Calculated properties

Al$_{6}$LaRh(102) surface (space group P4/mmm), outermost layer Al, subsurface 2 Al | r2SCAN | tensile surface stress averaged over directions -0.1 N/m
D019 GaMn$_{3}$(10$\bar{1}$0) surface (space group P6$_{3}$/mmc), outermost layer MnGa, subsurface 2 Mn | r2SCAN | tensile surface stress averaged over directions 1.1 N/m
GdNiP (space group P63/mmc), (0001) surface, ending in half a plane of Gd over NiP, pattern: 2 of 2 that end so | r2SCAN | tensile surface stress averaged over directions 0.6 N/m
wurtzstannite Cu$_{2}$S$_{4}$SnZn(210) surface, outermost layer Cu2S4SnZn, subsurface Cu2S4SnZn | r2SCAN | tensile surface stress averaged over directions 0.4 N/m
beta-tungsten oxide (O$_{29}$W$_{10}$), (001) facet, outermost layer O, subsurface O, WO, O, O, W, O and O | r2SCAN | tensile surface stress averaged over directions 0.7 N/m
B27 SiTi(001) surface, outermost layer Ti, subsurface Si | r2SCAN | tensile surface stress averaged over directions 1.2 N/m
Al$_{2}$Co$_{3}$Ga(110) surface (space group P4/mmm), outermost layer Al2Co3Ga, subsurface Al2Co3Ga | r2SCAN | tensile surface stress averaged over directions 2.6 N/m
PdSe$_{2}$Tl$_{2}$(100) surface (space group Pbam), outermost layer Tl, subsurface Se and Pd | r²SCAN+rVV10 | tensile surface stress averaged over directions 0.6 N/m
CoSn-type PbRh(10$\bar{1}$1) surface, outermost layer half a plane of Rh, subsurface Pb | r2SCAN | tensile surface stress averaged over directions 0.9 N/m
CuMgPd$_{2}$(110) surface (space group Fm$\bar{3}$m), outermost layer CuMgPd2, subsurface CuMgPd2 | r2SCAN | tensile surface stress averaged over directions 1.5 N/m
LuO$_{3}$V perovskite(100) surface, outermost layer 2 O, subsurface Lu | r²SCAN+U | tensile surface stress averaged over directions 0.2 N/m
Nb$_{4}$S$_{2}$Se$_{2}$Ta(100) surface (space group C2/m), outermost layer S, subsurface Nb | r2SCAN | tensile surface stress averaged over directions -0.7 N/m
BO$_{2}$SeY(130) surface (space group Cmc2$_{1}$), outermost layer Se, subsurface O | r2SCAN | tensile surface stress averaged over directions 0.3 N/m
AsLaOZn(0001) surface (space group R$\bar{3}$m), outermost layer Zn, subsurface As | r2SCAN | tensile surface stress averaged over directions 0.1 N/m
La$_{4}$Ni$_{2}$Zn$_{3}$(001) surface (space group P2/m), outermost layer Zn, subsurface La | r2SCAN | tensile surface stress averaged over directions 0.2 N/m
CaCrO$_{8}$P$_{2}$(001) surface (space group C2/m), outermost layer half a plane of Ca, subsurface O | r2SCAN | tensile surface stress averaged over directions -0.6 N/m
takedaite (B$_{2}$Ca$_{3}$O$_{6}$), (10$\bar{1}$1) facet, outermost layer O, subsurface CaBO | r2SCAN | tensile surface stress averaged over directions 0.1 N/m
Ga$_{2}$Lu(103) surface (space group Imma), outermost layer Lu, subsurface 2 Ga | r2SCAN | tensile surface stress averaged over directions 1.1 N/m
C15 Rh$_{2}$Yb(111) surface, outermost layer half a plane of Rh, subsurface Yb | r2SCAN | tensile surface stress averaged over directions 2.5 N/m
KNaFeSi4O10 (space group P-1), (010) surface, ending in O (out of 3 O) over Si, 2 O (out of 3 O) and KO2 | r²SCAN+U | tensile surface stress averaged over directions 0.4 N/m
BaZrN2 (space group P4/nmm), (001) surface, ending in Ba over N | r2SCAN | tensile surface stress averaged over directions 2.2 N/m
ThAu (space group Cmcm), (110) surface, ending in Au over Th | r2SCAN | tensile surface stress averaged over directions 0.8 N/m
MnNi$_{4}$(101) surface (space group I4/m), outermost layer half a plane of Mn, subsurface Ni | r2SCAN | tensile surface stress averaged over directions 2.1 N/m
Ag$_{2}$CaF$_{4}$(241) surface (space group Cmmm), outermost layer 2 F, subsurface CaAg$_{2}$ | r2SCAN | tensile surface stress averaged over directions 0.1 N/m